Calculations on Np2O2BrCl (P4mm) with r²SCAN shifted to the HSE06 gap yield a n⊥c (λ = 589 nm) of 2.34 and a real part of the refractive index for E ∥ c at 589 nm of 2.20.